DFT results

Within HSE06, interstitial Pt in alpha-quartz SiO2 in P3221 (net spin 1 μB at charge -1 and 0 μB at charge -2, in a metastable form at charge -2) (remark: one charge is never the lowest (negative U)) is found to have a charge-state transition level (2-/-) referenced to the VBM of 6.15 eV and a charge-state transition level (2-/-) under the CBM of 1.67 eV. A Gd-on-Ge substitution in zinc blende Ge0.5Si0.5 was studied in DD-RSH-CAM (remark: not converged with the cell's size; a charge may not be stable; this method missed its lab check; 4f levels left out), where its charge-state transition level (0/+) referenced to the VBM equals 0.24 eV, its donor ionization energy (0/+) equals 0.77 eV, its acceptor ionization energy (-/0) equals 0.29 eV and its charge-state transition level (-/0) under the CBM equals 0.72 eV. Within r²SCAN+rVV10 with HSE06 band edges + a hydrogenic model with r²SCAN's band mass, the Al interstitial in wurtzite cadmium sulfide in No. 186 (remark: a lower state may be missing; the guest may have taken a host atom's site) is found to have a charge-state transition level (0/+) referenced to the VBM of 2.20 eV and a donor ionization energy (0/+) of 0.03 eV. interstitial O in amorphous In-Zn oxide (In:Zn = 2:1) (at a site where it rests at charge 0 as a peroxide ion, with O bonded to In at 2.18 Å, In at 2.28 Å, In at 2.38 Å, In at 2.59 Å, and O bonded to In at 2.23 Å, In at 2.33 Å, In at 2.49 Å) was studied in HSE06 (relaxed in HSE06) (remark: a learned potential made the glass; not checked against measurements, and a related check on crystals missed; one site in one model), where its charge-state transition level (2-/0) referenced to the VBM equals 1.30 eV. A Hg-on-Al substitution in wurtzite aluminum nitride (net spin 2 μB at charge +1 and 1 μB at charge 0) was studied in r²SCAN (remark: this method missed its lab check), where its charge-state transition level (0/+) referenced to the VBM equals 0.20 eV and its donor ionization energy (0/+) equals 4.71 eV. Cl adsorbed on free-standing monolayer 1T-HfS2 was studied in dielectric-dependent range-separated hybrid r²SCAN (remark: such values missed their lab check), where its charge-state transition level (-/+) referenced to the VBM equals 1.33 eV, its charge-state transition level (-/+) under the CBM equals 1.73 eV and its position of the +1/-1 defect transition level relative to E_vac equals -6.17 eV. Within r²SCAN with HSE06 band edges, Hf on Al's site in Al7BN8 in Cm (an ordered alloy, on the 4b site with 4 N neighbours at a mean 1.90 Å) (remark: a lower state may be missing; spin-orbit coupling matters here, and is left out; less sure for a partly filled d or f shell; the host's gap may be too narrow; this method missed its lab check) is found to have a charge-state transition level (0/+) referenced to the VBM of 3.84 eV, a donor ionization energy (0/+) of 1.24 eV, an acceptor ionization energy (-/0) of 4.26 eV and a charge-state transition level (-/0) under the CBM of 0.83 eV. Within HSE06, a H-on-O substitution in rhombohedral yttrium oxyfluoride in No. 166 (remark: the carriers may be the host's own; the host's gap may be too narrow; this method missed its lab check) is found to have a charge-state transition level (-/+) referenced to the VBM of 5.65 eV and a charge-state transition level (-/+) under the CBM of 0.98 eV. Within r²SCAN+rVV10+SOC, free-standing 1T-PtSe2 monolayer with F at the Se site (remark: such values missed their lab check) is found to have a charge-state transition level (0/+) referenced to the VBM of 0.40 eV, a donor ionization energy (0/+) of 1.00 eV, a position of the +1/0 defect transition level relative to E_vac of -5.36 eV, an acceptor ionization energy (-/0) of 1.37 eV, a charge-state transition level (-/0) under the CBM of 0.02 eV and a position of the 0/-1 defect transition level relative to E_vac of -4.38 eV. Within HSE06 + a hydrogenic model with r²SCAN's band mass, interstitial Li in zinc-blende BP in F-43m (remark: a lower state may be missing; this method missed its lab check) is found to have a charge-state transition level (0/+) referenced to the VBM of 1.91 eV and a donor ionization energy (0/+) of 0.06 eV. Within r²SCAN+rVV10 with HSE06 band edges, interstitial Ti in zinc-blende InP in F-43m (remark: a lower state may be missing; less sure for a partly filled d or f shell; an unsure finite-size correction) is found to have a charge-state transition level (2+/3+) referenced to the VBM of 0.49 eV and a charge-state transition level (2+/3+) under the CBM of 0.93 eV. Within r²SCAN with HSE06 band edges, a Ba-on-Ce substitution in ceria (CeO2) (remark: r2SCAN misplaces the host's 4f levels; the host's gap may be too narrow; the carriers probably lie mostly on the host's atoms) is found to have a charge-state transition level (0/2+) referenced to the VBM of 0.93 eV, a charge-state transition level (0/2+) under the CBM of 2.70 eV, a charge-state transition level (2-/0) referenced to the VBM of 1.10 eV and a charge-state transition level (2-/0) under the CBM of 2.53 eV. A Mg-on-As substitution in alpha-arsenic triselenide (on the 4e site with 3 Se neighbours at a mean 2.42 Å) was studied in DD-RSH-CAM (remark: a charge may not be stable; this method missed its lab check), where its charge-state transition level (+/3+) referenced to the VBM equals 0.20 eV and its charge-state transition level (+/3+) under the CBM equals 1.98 eV. The B interstitial in cubic scandium oxide in No. 206 was studied in HSE06 (remark: a lower state may be missing; a charge may not be stable; the host's gap may be too narrow; this method missed its lab check), where its charge-state transition level (0/+) referenced to the VBM equals 4.61 eV, its donor ionization energy (0/+) equals 1.10 eV, its acceptor ionization energy (-/0) equals 4.76 eV and its charge-state transition level (-/0) under the CBM equals 0.95 eV. Mg on Al's site in rhombohedral LaAlO3 in R-3c (in its lowest form at each charge) was studied in HSE06 (remark: not checked against measurements), where its charge-state transition level (0/+) referenced to the VBM equals 0.22 eV. an adatom of O on free-standing monolayer WS2 (2H) under 2% biaxial compression was studied in r²SCAN+rVV10 (remark: such values missed their lab check), where its acceptor ionization energy (-/0) equals 2.36 eV, its charge-state transition level (-/0) under the CBM equals -0.25 eV and its position of the 0/-1 defect transition level relative to E_vac equals -3.51 eV. Mo_i in amorphous Si4O5N2 (mean over cells' lowest sites) was studied in r²SCAN+rVV10 on r²SCAN geometries (remark: not checked against measurements; a learned potential made the glass), where its charge-state transition level (+/2+) referenced to the VBM equals 1.28 eV and its charge-state transition level (0/+) referenced to the VBM equals 1.70 eV. The Ag interstitial in zinc blende gallium arsenide was studied in DD-RSH-CAM + a hydrogenic model with r²SCAN's band mass (remark: a lower state may be missing; spin-orbit coupling matters here, and is left out; less sure for a partly filled d or f shell; this method missed its lab check), where its charge-state transition level (0/+) referenced to the VBM equals 1.57 eV and its donor ionization energy (0/+) equals 0.00 eV. Within G₀W₀@r²SCAN + r²SCAN relaxation energies, interstitial Ti in HfZrO4 in P21 (an ordered alloy) (remark: a lower state may be missing; less sure for a partly filled d or f shell; a charge may not be stable; the host's gap may be too narrow; not converged with the cell's size; not checked against measurements) is found to have a charge-state transition level (0/+) referenced to the VBM of 4.43 eV. An O interstitial paired with a Si-on-Zr substitution in monoclinic zirconia in No. 14 (in its lowest form at each charge) was studied in HSE06 (remark: not checked against measurements), where its charge-state transition level (2-/0) referenced to the VBM equals 2.43 eV, its dε(0/-2)/dP, referenced to the VBM equals -8 meV/GPa and its d[EC − ε(0/-2)]/dP equals 5 meV/GPa. The H interstitial paired with a Si-on-Hf substitution in monoclinic hafnium oxide in No. 14 (in its lowest form at each charge) was studied in DD-r²SCAN (remark: not checked against measurements), where its charge-state transition level (-/+) referenced to the VBM equals 3.92 eV, its dε(+1/-1)/dP, referenced to the VBM equals 21 meV/GPa and its d[EC − ε(+1/-1)]/dP equals -14 meV/GPa. Within r²SCAN with HSE06 band edges, the As interstitial in 4H-silicon carbide (remark: a lower state may be missing; the guest may have taken a host atom's site; the host's gap may be too narrow) is found to have a charge-state transition level (+/2+) referenced to the VBM of 1.50 eV, a charge-state transition level (+/2+) under the CBM of 1.64 eV, a charge-state transition level (0/+) referenced to the VBM of 1.91 eV, a donor ionization energy (0/+) of 1.22 eV, an acceptor ionization energy (-/0) of 2.83 eV and a charge-state transition level (-/0) under the CBM of 0.30 eV. Within HSE06 + a hydrogenic model with r²SCAN's band mass, the Si interstitial in rhombohedral antimony telluride (remark: an unsure finite-size correction; a lower state may be missing; spin-orbit coupling matters here, and is left out; this method missed its lab check) is found to have a charge-state transition level (+/2+) referenced to the VBM of 0.43 eV, a charge-state transition level (+/2+) under the CBM of 0.00 eV, a charge-state transition level (0/+) referenced to the VBM of 0.43 eV and a donor ionization energy (0/+) of 0.00 eV. Within DD-r²SCAN, the Zr interstitial in diamond cubic silicon (in its lowest form at each charge) (remark: the spin is unsure) is found to have a charge-state transition level (+/2+) referenced to the VBM of 0.21 eV, a dε(+2/+1)/dP, referenced to the VBM of -13 meV/GPa and a d[EC − ε(+2/+1)]/dP of -4 meV/GPa. In experiments on Si (Fd-3m), the defect level above the valence band is 0.32 eV (single crystal, for Zr, double donor, interstitial, DLTS).